Crystal; Symmetry; System; Functional; Result
Y4AgAl3; P4/mmm; (110) surface, 10.0 Å film; hybrid DFT (HSE06); calculated band gap 0.00 eV
C₄Ta₃Ti; R3̄m, No. 166; (112̄0) surface, 7.8 Å film; MACE-MPA-0 (machine-learned potential); surface energy 2.91 J m⁻²
AlHf₃N; Cmcm, No. 63; Ta incorporated on the Hf sublattice (Ta_{Hf}) (15-fold site), 1 in 18; r2SCAN+SOC; near-Fermi-level density of states (DOS, window half-width ≈ 0.4 eV) 0.444 states/eV per atom
La₂O₇Ti₂; -; (110) thin film, about 12 Å thick (on the ordered crystal's own axes), with Se for the outermost O; mBEEF; VBM depth below vacuum 6.69 eV